First-principles data

SevenNet-0 (machine-learned potential) gives the (100) surface of Na3CoO2 (P42/mnm) (4.6 Å film) a surface energy of 0.38 J/m².
DFT-PBEsol predicts that a (11-20)-oriented InSn3 surface (#187) (9.9 Å film) (remark: doubtful: the k-mesh, or the interpolation on it, may be too coarse) has a density of states within about 0.2 eV of the Fermi level of 0.486 states/eV per atom.
DFT-r2SCAN gives Au2Zn3Sn2 (#194) a density of states within about 0.4 eV of the Fermi level of 0.313 states/eV per atom.
DFT (LDA) gives a neutral vacancy on the Se sublattice (V(Se)) in Hg3S2Se (#8) (36-atom cell, from the pure elements) (remark: doubtful: it includes the strain energy of another functional's geometry) a formation energy of 2.21 eV.
r²SCAN+D3(BJ)-ATM+SOC gives a (110)-oriented CuAlGe surface (#216) (6.1 Å film) a surface energy of 1.28 J/m².
r²SCAN+rVV10 predicts that a Bi atom occupying a Ta lattice site (Bi(Ta)) in Ta2Pt3S2Se8 (#2) (1 in 4) (remark: doubtful: it includes the strain energy of another functional's geometry) has a substitution energy of 2.53 eV.
DFT-r2SCAN gives an ultrathin sheet of Pt3NiO8 an electron affinity of 6.45 eV.
DFT-HSE06 gives a Fe atom occupying a vanadium lattice site (Fe(V)) in MgV2P2O10 (#12) (1 in 6) (remark: doubtful) a computed widest gap near the Fermi level of 1.676 eV.
DFT-r2SCAN predicts that the (11-20) surface of Zr2Zn2GaAl (P-6m2) (8.5 Å film) has a density of states within about 0.2 eV of the Fermi level of 0.529 states/eV per atom.
PET-MAD-S 1.6 (machine-learned potential) gives Li3Ag2Cu (#38) a bulk modulus of 47 GPa.
DFT-HSE06 predicts that a Co atom occupying a Cu lattice site (Co(Cu)) in CsCu4S3 (#123) (1 in 16) (remark: doubtful) has a substitution energy of -1.22 eV.
DFT-HSE06 gives a (100) film of Hf4TiC5 (about 7 Å thick ({310} on the underlying cubic axes), with Si for the outermost C) a density of states within about 0.2 eV of the Fermi level of 0.281 states/eV per atom.